Calculated properties

Within r2SCAN, a Ga atom (bonded to 4 O; 2.80 Å from the defect) at an O vacancy holding one H (charge +1; as H on metal; the missing O was bonded to 1 In, 1 Ga and 1 Zn; nearest metals Ga at 1.7 Å, Zn at 2.0 Å, In at 2.3 Å, Ga at 2.8 Å and Ga at 3.3 Å) in amorphous InGaZnO4 of low density (5.53 g/cm³) (remark: not checked against measurements; a learned potential made the glass; includes a lasting rearrangement of the glass; without the cell's charged background, about 0.2 eV higher per unit of positive charge; with the core hole its sign may differ) is found to have an initial-state chemical shift of the Ga 1s binding energy from its mean in the defect-free film of 0.59 eV and a Ga 1s binding energy shift in the initial-state approximation, relative to the same atom without the defect of 0.12 eV.

Within r2SCAN, a Ga atom (bonded to 4 O; to 5 O without the defect; 2.44 Å from the defect) at an O vacancy (charge +2; the missing O was bonded to 4 Ga; nearest metals Ga at 1.9 Å, Ga at 2.1 Å, Ga at 2.4 Å, Ga at 2.6 Å and Ga at 3.1 Å) in amorphous Ga2O3 (remark: not checked against measurements; a learned potential made the glass; without the cell's charged background, about 0.2 eV higher per unit of positive charge; with the core hole its sign may differ) is found to have an initial-state chemical shift of the Ga 1s binding energy from its mean in the defect-free film of 0.25 eV and a Ga 1s binding energy shift in the initial-state approximation, relative to the same atom without the defect of 0.34 eV.

A Ga atom (bonded to 6 O; 3.69 Å from the defect) at interstitial H (charge -1; as a hydroxyl; nearest metals Ga at 2.4 Å, Ga at 2.5 Å, Ga at 2.5 Å, Ga at 2.8 Å and In at 2.9 Å) in amorphous In-Ga oxide (In:Ga = 1:1) was studied in r2SCAN (remark: not checked against measurements; a learned potential made the glass; it may ionize in a larger cell; metals trap two of the electrons, and in HSE06 such forms are almost never as stable as charge +1; includes a lasting rearrangement of the glass; without the cell's charged background, about 0.2 eV higher per unit of positive charge; with the core hole its sign may differ), where its initial-state chemical shift of the Ga 1s binding energy from its mean in the defect-free film equals -0.22 eV and its Ga 1s binding energy shift in the initial-state approximation, relative to the same atom without the defect equals -0.14 eV.

Within r2SCAN, a Ga atom (bonded to 5 O; 3.99 Å from the defect) at interstitial H (charge -1; as a hydroxyl; nearest metals Zn at 2.3 Å, Zn at 2.5 Å, Zn at 2.6 Å, In at 2.9 Å and Zn at 2.9 Å) in amorphous indium gallium zinc oxide with an atomic ratio of In:Ga:Zn = 1:1:2 (remark: not checked against measurements; a learned potential made the glass; it may ionize in a larger cell; metals trap two of the electrons, and in HSE06 such forms are almost never as stable as charge +1; includes a lasting rearrangement of the glass; without the cell's charged background, about 0.2 eV higher per unit of positive charge; with the core hole its sign may differ) is found to have an initial-state chemical shift of the Ga 1s binding energy from its mean in the defect-free film of 0.32 eV and a Ga 1s binding energy shift in the initial-state approximation, relative to the same atom without the defect of 0.17 eV.

A Ga atom (bonded to 5 O; to 4 O without the defect; 3.68 Å from the defect) at interstitial H (charge -1; as H on metal; nearest metals Ga at 1.6 Å, Zn at 1.8 Å, Zn at 2.8 Å, Ga at 2.9 Å and Ga at 2.9 Å) in amorphous gallium zinc oxide with an atomic Ga:Zn ratio of 1:2 was studied in r2SCAN (remark: not checked against measurements; a learned potential made the glass; usually not the lowest form at this charge; without the cell's charged background, about 0.2 eV higher per unit of positive charge; with the core hole its sign may differ), where its initial-state chemical shift of the Ga 1s binding energy from its mean in the defect-free film equals 0.04 eV and its Ga 1s binding energy shift in the initial-state approximation, relative to the same atom without the defect equals -0.13 eV.

A Ga atom (bonded to 5 O; to 4 O without the defect; 2.43 Å from the defect) at interstitial H (charge -1; as a hydroxyl; nearest metals Ga at 2.4 Å, Zn at 2.6 Å, In at 2.9 Å, Zn at 3.0 Å and Zn at 3.0 Å) in amorphous indium gallium zinc oxide with an atomic ratio of In:Ga:Zn = 1:3:2 was studied in r2SCAN (remark: not checked against measurements; a learned potential made the glass; metals trap two of the electrons, and in HSE06 such forms are almost never as stable as charge +1; includes a lasting rearrangement of the glass; without the cell's charged background, about 0.2 eV higher per unit of positive charge; with the core hole its sign may differ), where its initial-state chemical shift of the Ga 1s binding energy from its mean in the defect-free film equals -0.33 eV and its Ga 1s binding energy shift in the initial-state approximation, relative to the same atom without the defect equals -0.33 eV.